Simulation summary

formula; symmetry; case; functional; remark; result
Σ3 [1-10] (77-8)/(-1-14) asymmetrical tilt grain boundary in bcc tantalum; -; -; r2SCAN; -; minimum Ta-Ta internuclear distance 2.59 angstrom
amorphous In-Ga-O with In:Ga = 1:2; -; "Ga atom (bonded to 4 O; to 5 O without the defect; 3.85 Å from the defect) at an O vacancy holding two H (charge 0; as two H on metals; the missing O was bonded to 1 In and 2 Ga; nearest metals Ga at 1.9 Å, In at 2.4 Å, In at 3.1 Å, Ga at 3.3 Å and Ga at 3.4 Å)"; r2SCAN; "not checked against measurements; a learned potential made the glass; includes a lasting rearrangement of the glass; with the core hole its sign may differ"; "initial-state contribution to the Ga 1s binding energy shift from the average over Ga atoms in the defect-free film 0.12 eV; initial-state gallium 1s core-electron binding energy minus that of the same atom without the defect 0.13 eV"
GaAs; -; H_i–V_As center, charge +1, spin 1/2, about Cs symmetry, nucleus: Ga with 4 As at 2.45 to 2.46 Å, 4.08 Å from the atom with the most spin; r2SCAN on HSE06 geometries; "this charge is never the stable one; the isotropic part lacks core polarization; in a test radical the isotropic part was over 25% off the all-electron value"; "⁶⁹Ga isotropic hyperfine coupling 105 MHz; axial hyperfine coupling constant b of ⁶⁹Ga (with A∥ = a + 2b) 6.95 MHz"
Ti on Ga's site near the interface of amorphous Al2O3 on amorphous InGa3Zn2O8; -; 2.2 Å into the amorphous InGa3Zn2O8 from interface 1; HISS; "one site in one model; shallow levels aren't counted"; only stable charge state within the gap of amorphous InGa3Zn2O8 1 e
MgO (halite structure); -; (001) epilayer on VN with no strain relaxation, I4/mmm structure, pseudocubic coordinates with a ≤ b; r2SCAN+rVV10; "this method missed its lab check; r2SCAN+rVV10 missed a lab check of how strain shifts anatase's soft mode"; "soft-mode frequency along the a axis 485 cm-1; ω_soft (E ∥ b) 485 cm-1; soft-mode frequency along the c axis 356 cm-1; ratio of the soft-mode dielectric strength to the ionic permittivity along a 1; relative weight of the soft mode in the phonon part of the permittivity (E ∥ b) 1; fraction of the c-axis ionic permittivity due to the soft mode 1"
NO adsorbed on hydroxylated rutile SnO2(110), with 4.7 terminal OH and 4.7 bridging OH per nm²; -; coverage 0.78 per nm², intact; r2SCAN+rVV10; the gap nearly closes, so it's sensitive to the cell and method; "Bader net charge on the adsorbed molecule or its fragments 0.03 e; ΔE_vac on adsorption -0.14 eV; modulus of the adsorbate's Hirshfeld-projected spin magnetic moment 0.91 μ_B"
amorphous Ga2O3 (a-Ga2O3); -; O atom (bonded to 3 Ga at 1.84 to 1.95 Å), defect-free quenched configuration #1; r2SCAN; "such values missed their lab check; a learned potential made the glass"; "nuclear quadrupole coupling constant C_Q of ¹⁷O 5.59 MHz; electric field gradient asymmetry parameter 0.46"
low-density a-InGaZnO4 model with ρ = 4.75 g·cm⁻³; -; "O atom (bonded to 1 In, 1 Ga and 2 Zn; 3.17 Å from the defect) at interstitial H (charge +1; as a hydroxyl; nearest metals Zn at 2.4 Å, Zn at 2.4 Å, Ga at 2.7 Å, In at 2.9 Å and Zn at 3.4 Å)"; r2SCAN; "not checked against measurements; a learned potential made the glass; without the cell's charged background, about 0.2 eV higher per unit of positive charge; with the core hole its sign may differ"; "initial-state contribution to the O 1s binding energy shift from the average over O atoms in the defect-free film 0.36 eV; initial-state oxygen 1s core-electron binding energy minus that of the same atom without the defect 0.16 eV"
intralayer N interstitial in free-standing monolayer WSi2N4; -; -; rev-vdW-DF2; "the same atoms are lower as another defect; not checked against measurements"; binding energy of the free neutral atom to the sheet (positive if bound) -0.61 eV
reaction Sc(Cp)* → Sc(cyclo[CCHCHCHCH])* + H* on Al/Sc-terminated Al3Sc(111) precovered with 13.8 Al per nm²; -; periodic surface cell of 1.16 square nanometres; harmonic transition-state theory on RPBE//rev-vdW-DF2; -; "log10 of the forward rate coefficient in s⁻¹ at 200 °C -6.8; log10 of the forward rate coefficient in s⁻¹ at 300 °C -3.4; log10 of the forward rate coefficient in s⁻¹ at 400 °C -1.1"
interstitial O in non-crystalline In-Ga oxide of metal ratio In:Ga = 3:1; -; averaged over sites, EF = CBM, ½O2 reference; HISS; "a learned potential made the glass; not checked against measurements, and a related check on crystals missed"; "formation energy at charge 0 0.81 eV; formation energy at charge -2 -1.30 eV"
the gas-phase reaction ZrCl2(NH2)2 → ZrCl(NH2)2 + Cl; -; -; a collision-limit estimate on ωB97M(2)//PBE0-D3(BJ); not checked against measurements; "log10 of the upper-bound first-order rate constant (s⁻¹) in the high-pressure limit at 200 °C -37.7; log10 of the upper-bound first-order rate constant (s⁻¹) in the high-pressure limit at 300 °C -28.2; log10 of the upper-bound first-order rate constant (s⁻¹) in the high-pressure limit at 400 °C -21.6"
amorphous In-Ga-Zn oxide (In:Ga:Zn = 1:1:2); -; "O atom (bonded to 2 In and 2 Zn; 3.79 Å from the defect) at interstitial H (charge -1; as a hydroxyl; nearest metals Zn at 2.4 Å, Zn at 2.4 Å, Zn at 2.5 Å, Ga at 2.8 Å and In at 3.0 Å)"; r2SCAN; "not checked against measurements; a learned potential made the glass; it may ionize in a larger cell; metals trap two of the electrons, and in HSE06 such forms are almost never as stable as charge +1; without the cell's charged background, about 0.2 eV higher per unit of positive charge; with the core hole its sign may differ"; "initial-state contribution to the O 1s binding energy shift from the average over O atoms in the defect-free film 0.23 eV; initial-state oxygen 1s core-electron binding energy minus that of the same atom without the defect 0.16 eV"
Si; #227; Pb dopant on the Si lattice site at the Shockley partial with 90° between its line and Burgers vector, Burgers vector 1/6⟨112⟩, line along ⟨110⟩, glide plane (111), core structure: glide set, with the double-period reconstruction, one defect per 15.4 Å of line; r2SCAN; -; "nearest-neighbor distance of Pb in bulk, q = 0 2.58 angstrom; Lowdin charge of Pb, bulk defect in charge state 0 0.08 e; relaxation volume in the bulk, charge state 0 14.3 Å3"
Ru; P63/mmc; Ni on Ru's site at the prismatic ⟨a⟩ edge dislocation, Burgers vector 1/3⟨11-20⟩, line along [0001], glide plane (1-100), one defect per 8.5 Å of line; PBEsol; the same calculation in r2SCAN missed its lab check in other metals; Eb to the dislocation, positive if attractive 0.70 eV
perovskite SrTiO3 with 1 Zn for Ti and 2 Ta for Ti in 4 formula units; -; lowest arrangement found, stress-free, space group P1; r2SCAN+rVV10; not checked against measurements; "mean Zn–X distance (X = bonded atom) 2.063 angstrom; shortest Zn bond length 2.054 angstrom; Zn effective coordination number 6; maximum deviation of zinc from its ideal crystallographic position 0.00 angstrom; maximum deviation of oxygen from its ideal crystallographic position 0.31 angstrom"
NiSi2; #225; O atoms randomly occupying interstitial sites, 2.9 defects per 100 lattice sites; PBEsol; -; "r.m.s. atomic displacement √⟨u²⟩ relative to the lattice sites 0.16 angstrom; largest principal strain against the perfect crystal at equal volume (in any cell, uncertain by up to 2 points) 0.7 %; average interstitial–Si coordination number 2; average interstitial–Ni coordination number 1"
vacuum-separated ZrO2 (100) slab containing 3 cation planes and constructed from the tetragonal structure (space group P42/nmc); -; indices in the a, b, c = 3.6, 3.6, 5.2 Å setting, adsorbate-free; PBEsol on r2SCAN+rVV10 geometries; not checked against measurements; polymorph energy of the bulk from which the slab was cut, measured from the monoclinic (P21/c) bulk 78.7 meV per cation
splitting of a free BFBr2 molecule into neutral BBr2 and F fragments; -; -; ωB97M-V//ωB97X-D3(BJ); not checked against measurements; energy required to break the bond at T = 0 K 7.11 eV
WCl3; R-3; -; RPBE//rev-vdW-DF2; "not checked against measurements; has imaginary modes; open d shells are described poorly without a U"; E_form -0.69 eV atom⁻¹
Si(NHSiH3)2(NH2)-NHSiH3 + HF reaction in water (Si–N bond breaking, silicon nitride cluster model); -; microsolvated by 3 extra waters, 1 mol/L etchant, associative route; PBE0-D3(BJ)/SMD//B3LYP-D4; "this method missed its lab check; probably overstates the barrier, as another protonated group would leave first; ωB97M-V's Si-N barriers are far below those from measured etch rates"; "Gibbs energy of activation at 25 °C taken as the largest increase from the reactants or any preceding minimum 60.9 kJ/mol; common logarithm of the transition-state theory (TST) rate per bond per second in 1 molar etchant at 25 °C 2.1"
BN; #216; 60° perfect dislocation, Burgers vector b = 1/2⟨110⟩, ξ = ⟨110⟩, glide on (111), lowest-energy core configuration among those tried, dipole supercell, d_core–core = 12 Å; r2SCAN; the same calculation in HSE06 missed its lab check; "energy of the highest occupied state above the bulk valence band maximum, taken over both cores, for a bulk band gap of 5.0 eV 1.97 eV; lowest unoccupied level relative to the bulk VBM (over both cores, bulk band gap 5.0 eV) 2.67 eV"
SiGe (F-43m) at a substitutional Ga doping level of 8.7×10²⁰ cm⁻³ (Si-site dopant fraction x = 3.7%); -; non-SOC calculation, ordered alloy host at its undoped r2SCAN lattice constants, periodic neutral impurity array; TASK on r2SCAN geometries; not checked against measurements; "band velocity at the Fermi surface normalized to the undoped band's (corrected for the dopant array's band folding) 1; unfolded spectral weight at the Fermi wave vector kF 92 %; proportion of the band's wavefunction weight on Ga sites at E = EF 5.2 %; site-projected band weight at the Fermi surface (replaced atom, before doping) 1.5 %"
substrate-free TiO2 film (tetragonal rutile, P42/mnm) with (100) orientation and 6 layers of cations; -; 2×2 supercell, 8 H2O adsorbed on each surface per 54 Å² cell; r2SCAN+rVV10; not checked against measurements; "⟨M–O⟩ bond length of 2-coordinated surface O atoms 1.87 angstrom; average net atomic charge (Bader) of surface oxygen with 2 cation neighbors -1.13 e; ⟨M–O⟩ bond length of 3-coordinated surface O atoms 1.97 angstrom; average net atomic charge (Bader) of surface oxygen with 3 cation neighbors -1.19 e; avg. M–OH bond length (surface OH, bound to 1 cation) 1.94 angstrom; average net charge from Bader analysis of surface OH coordinated to 1 metal center -0.62 e"
outward diffusion of N at the Al-terminated θ-CuAl2(001) surface; -; the most weakly bound atom of an adsorbed layer of 5.5 N atoms/nm² (4 per cell), with the others left on the surface, from its most stable site 2.15 to 4.3 Å deep to that up to 2.15 Å deep; RPBE + harmonic transition-state theory on rescaled rev-vdW-DF2 geometries and vibrations; not checked against measurements; "base-10 logarithm of the rate constant in s⁻¹ at 200 °C 2.5; base-10 logarithm of the rate constant in s⁻¹ at 300 °C 4.3; base-10 logarithm of the rate constant in s⁻¹ at 400 °C 5.6"
outward diffusion of N at the Ir(111) surface; -; the most weakly bound atom of an adsorbed layer of 10.3 N atoms/nm² (6 per cell), with the others left on the surface, from its most stable site 2.15 to 4.3 Å deep to that up to 2.15 Å deep; rev-vdW-DF2 + harmonic transition-state theory; not checked against measurements; "base-10 logarithm of the rate constant in s⁻¹ at 200 °C -1.1; base-10 logarithm of the rate constant in s⁻¹ at 300 °C 1.4; base-10 logarithm of the rate constant in s⁻¹ at 400 °C 3.2"
Pd2Si; P-62m; H trapped at a vacancy of Pd, the lowest of the inequivalent Pd sites; r2SCAN+rVV10 on rescaled r2SCAN geometries; not checked against measurements; "log10 of the vacancy concentration per host atom required to trap 50% of the H at 100 °C -4.9; log10 of the vacancy concentration per host atom required to trap 50% of the H at 400 °C -2.5; log10 of the vacancy concentration per host atom required to trap 50% of the H at 800 °C -1.4"
amorphous mixed oxide of indium, gallium and zinc in the atomic proportions 5:1:6; -; "In atom (bonded to 6 O; 2.70 Å from the defect) at an O vacancy holding two H (charge +2; as one H on metal and a hydroxyl; the missing O was bonded to 1 In, 1 Ga and 1 Zn; nearest metals Zn at 1.7 Å, Ga at 2.0 Å, In at 2.8 Å, Zn at 3.3 Å and Zn at 3.3 Å)"; HSE06 on r2SCAN geometries; "such values missed their lab check, which had only other elements; a learned potential made the glass"; ¹¹⁵In C_Q -158 MHz
gas-phase dissociative ionization e⁻ + YCl2(OEt) → YCl(OEt) + Cl⁺ + 2 e⁻; -; -; ωB97M-V//ωB97X-D3(BJ); not checked against measurements; thermodynamic threshold (T = 0 K) 18.35 eV
amorphous Al2O3 with a surface OH density of 7.2 nm⁻²; -; "F atom (in F5Mo; bonded to Mo; one of 4 alike) of reacted MoF6 (split into F5MoO (with O from the slab, with no bond to the surface) and F (on Al)), 0.90 nm⁻² coverage"; PBEsol ΔSCF on r2SCAN+rVV10 geometries; "not checked against measurements; one small patch, and a learned potential made the glass; the surface is metastable, as it has a lower form; includes a rearrangement of the slab; other products may be lower"; F 1s core-electron binding energy shift (ΔCEBE) relative to F bound to Mo in an isolated MoF6 molecule -2.65 eV
adsorbed MoO(C2H5)Cl3 on Mo(110); -; -; rev-vdW-DF2; "this method missed its lab check; some starts fell apart, so it may be short-lived"; ΔEf (vs. Mo(s), CH4(g), HCl(g), H2O(g), H2(g)) -4.18 eV
CuAu-ordered GaAlAs2; P-4m2; Cr on Ga's site, an ordered alloy; HSE06; this method missed its lab check on levels; spectral width of the emission at T = 300 K (e⁻ capture, initial q = 0) 0.22 eV